Simulation summary

## SrGaTaS5 (space group C2/c)
r2SCAN results
density: 4.418 g/cm³
mean distance to the nearest neighbour: 2.383 Å
lattice constant a: 8.257 Å
lattice constant b: 10.93 Å
lattice constant c: 9.056 Å
β of the conventional cell: 113.4 °

## BaCd2 (space group P6/mmm)
PBEsol results
density: 6.568 g/cm³
mean distance to the nearest neighbour: 3.182 Å
lattice constant a: 5.166 Å
lattice constant c: 3.962 Å
mean distance from the Cd site to its 3 nearest neighbours: 2.982 Å

## CaCuCN (space group P4/nmm)
r2SCAN results
density: 4.666 g/cm³
mean distance to the nearest neighbour: 1.798 Å
lattice constant a: 3.505 Å
lattice constant c: 7.510 Å
mean distance from the Cu site to its 4 nearest neighbours: 2.172 Å

## La4Ga4SeS (space group C2/m)
r2SCAN results
density: 6.201 g/cm³
mean distance to the nearest neighbour: 2.825 Å
lattice constant a: 16.19 Å
lattice constant b: 4.273 Å
lattice constant c: 7.404 Å
β of the conventional cell: 98.73 °

## BeCd2Se3 (space group P3m1)
r2SCAN results
density: 5.252 g/cm³
mean distance to the nearest neighbour: 2.442 Å
lattice constant a: 4.089 Å
lattice constant c: 20.56 Å
mean distance from the Se site to its first shell of neighbours: 2.511 Å

## IrCuAl3 (space group I4mm)
PBEsol results
density: 8.035 g/cm³
mean distance to the nearest neighbour: 2.575 Å
lattice constant a: 2.909 Å
lattice constant c: 16.45 Å
mean distance from the Ir site to its 12 nearest neighbours: 2.693 Å

## Sc2AgGa (space group Fm-3m)
r2SCAN results
density: 5.722 g/cm³
mean distance to the nearest neighbour: 2.932 Å
lattice constant a: 6.772 Å
mean distance from the Ag site to its 8 nearest neighbours: 2.932 Å

## InAlO3 (space group Pmn2_1)
HSE06 results
density: 3.763 g/cm³
mean distance to the nearest neighbour: 1.782 Å
lattice constant a: 3.206 Å
lattice constant b: 4.996 Å
lattice constant c: 10.46 Å
mean distance from the In site to its 4 nearest neighbours: 2.026 Å